DFT results

crystal  symmetry  functional  ΔHf [eV atom⁻¹]
HfTi4N  No. 15  r2SCAN  -0.7